DFT results

Formula; Space group; System; Theory; Remark; Result
unsupported (001) nanosheet comprising 7 cationic layers of m-Hf₀.₅Zr₀.₅O₂ (P21/c); -; alternately stacked hafnium and zirconium planes, uncoated; r²SCAN+rVV10; not checked against measurements; "ECoN in cation layer 1 (numbered from the side with the higher vacuum level) 4.9; ECoN in cation layer 2 (numbered from the side with the higher vacuum level) 6.4; ECoN in cation layer 3 (numbered from the side with the higher vacuum level) 6.6; ECoN in cation layer 4 (numbered from the side with the higher vacuum level) 6.6; ECoN in cation layer 5 (numbered from the side with the higher vacuum level) 6.6; ECoN in cation layer 6 (numbered from the side with the higher vacuum level) 6.3"
gaseous SnMeCl; -; name: chloro(methyl)tin; ωB97M-V//ωB97X-D3(BJ); -; "Sn 5p weight in the hole orbital created by vertical ionization 32 %; C 2p weight in the hole orbital created by vertical ionization 26 %; Sn 5s weight in the hole orbital created by vertical ionization 21 %; Cl 3p weight in the hole orbital created by vertical ionization 13 %; root-mean-square (RMS) radius of the orbital from which the electron is removed in vertical ionization 2.0 Å"
hydroxylated monoclinic HfO2(-111), with 2.3 terminal OH and 2.3 bridging OH per nm²; -; "surface O atom (bonded to H and Hf, and to Zn of the adsorbate; accepting an H bond from O; level with the adsorbate-free surface's top heavy atom) beside intact adsorbed ZnEt2, coverage 0.76 per nm²"; r²SCAN on r²SCAN+rVV10 geometries; -; "O Bader charge (ground state) -1.30 e; q_Bader(O) with the core hole (hole charge included) -0.79 e"
isolated Ru adatom on a pseudomorphic Mo monolayer on W(110); -; -; transition-state theory on PBEsol with r²SCAN+rVV10's prefactor; "not checked against measurements; the added element's arrangement is assumed"; "Γ_hop per path in the easiest direction at 25 °C 0.49 s⁻¹; Γ_hop per path in the easiest direction at 100 °C 170 s⁻¹; Γ_hop per path in the easiest direction at 250 °C 130000 s⁻¹; Γ_hop per path in the easiest direction at 400 °C 5.1e+06 s⁻¹"
gaseous HfCl4; -; name: hafnium tetrachloride; ωB97X-D3(BJ); -; "Hirshfeld charge of the hafnium atom 0.66 e; Hirshfeld charge per Cl atom -0.16 e"
[Ru(C₅H₁₀NO₂S)(H₂O)₃]²⁺ complex in water; -; "octahedral, doublet, ligand bound by 1 amine N, 1 carboxyl O and 1 thioether S; ligand, in any protonation state: L-methioninate"; ωB97M-V/SMD//B3LYP-D4 with no outer waters; -; "HOMO eigenvalue -10.028 eV; LUMO level (possibly a diffuse orbital) -1.647 eV; ΔG_solv (implicit solvent) -921.8 kJ/mol; dipole moment about the center of mass 17.08 D"
freestanding 3-cation-layer (100) slab cleaved from bulk C2/m β-Ga₂O₃; -; bare slab, Miller indices for a 12.2 × 3.0 × 5.8 Å cell; one-shot HSE06 on r²SCAN+rVV10 orbitals and geometries; not checked against measurements; "surface energy γ (mean of both faces) 0.78 J/m^2; energy relative to the bulk β (C2/m) phase 287.0 meV per cation"
substitutional N on the O site in amorphous In-Zn-O (In:Zn = 1:3); -; at an O site with original bond lengths of 1.93, 2.02 and 2.03 Å (Zn–O) and 2.11 Å (In–O); r2SCAN; "a learned potential made the glass; not checked against measurements, and a related check on crystals missed; a single hole may be bound too weakly; one site in one model"; correlation energy U 0.30 eV
amorphous MgSiO₃ network; -; reaction Si-O + NH3 → Si-NH2 + H-O of one molecule with one Si-O bond, for one representative 1.63 Å Si–O bond, attacked Si coordinated by 4 O, leaving O by 2 Si, Si–O–Si angle 125°; r²SCAN+rVV10; "this method missed its lab check on reaction energies; a learned potential made the glass; other bonds change too; the search is unsure in glasses with a metal"; "Δ_rG at 25 °C and gas partial pressures of 1 bar each 2.27 eV; Δ_rG at 400 °C and gas partial pressures of 1 bar each 2.90 eV; Δ_rG at 900 °C and gas partial pressures of 1 bar each 3.70 eV"
a-InGaZnO₄ (cooling rate 270 K/ps); -; "O atom (of a hydroxyl; neighbours Ga at 1.86 Å (which has 4 O), In at 2.20 Å (5 O); H at 0.967 Å; 0.97 Å from the defect) at interstitial H (charge -1; as a hydroxyl; nearest metals Ga at 2.5 Å, In at 2.7 Å, Zn at 3.0 Å, In at 3.4 Å and In at 3.5 Å)"; LAK ΔSCF on r²SCAN geometries; "a learned potential made the glass; it may ionize in a larger cell; metals trap two of the electrons, and in HSE06 such forms are almost never as stable as charge +1; without the cell's charged background, about 0.2 eV higher per unit of positive charge"; O 1s core-level binding energy shift relative to the O average in the defect-free film 2.25 eV
gas-phase reaction SiH₂I₂⁻ → SiH₂I + I⁻; -; -; ωB97M-V//ωB97X-D3(BJ); not checked against measurements; ΔE_diss(0 K) 1.24 eV
a-InGaO (In:Ga = 1:2); -; Ga atom (bonded to 4 O at 1.82 to 1.87 Å), quenched structure 1, no defects; LAK on r²SCAN geometries; "such values missed their lab check; a learned potential made the glass"; C_Q(⁷¹Ga) 17.5 MHz
(111) surface of silicon with every outermost atom terminated by a single hydrogen atom; -; "etch step (*Si)Si(OH)3 + H2O(g) → *SiH + Si(OH)4(g) (H2O breaking the last Si-Si back bond; once the site has reacted with 2 H2O), 1.15 nm² surface cell"; HSE06-D3(BJ)//r²SCAN+rVV10; not checked against measurements; ΔE_ads prior to reaction (< 0 when bound) -0.47 eV
gas-phase dissociation SeH(OtBu)⁺ → Se(OtBu)⁺ + H; -; -; ωB97M-V//ωB97X-D3(BJ); "not checked against measurements; the ion is at best metastable"; ΔE_diss(0 K) 2.86 eV
anatase TiO2; I41/amd; Fe on Ti's site, charge 0, spin 2, about D2d symmetry, nucleus: O with 1 Fe at 1.83 Å and 2 Ti at 2.01 Å, 1.83 Å from the atom with the most spin, mean of 2 alike; PBEsol on HSE06 geometries; -; "a_iso(¹⁷O) -3.51 MHz; axial component of the ¹⁷O hyperfine tensor, (A∥ − A_iso)/2 4.16 MHz; nuclear quadrupole coupling constant of ¹⁷O -3.08 MHz; atomic spin population (Voronoi partitioning) 0.099 electrons"
gas-phase silyl group transfer between NbCl₅ and Si₂H₆ producing Nb(SiH₃)Cl₄ and SiH₃Cl; -; -; ωB97M-V on a saddle from the learned potential OrbMol-v2; "not checked against measurements; DFT didn't confirm this saddle"; electronic energy change from the separated reactants to the transition structure on the singlet potential energy surface 116.8 kJ/mol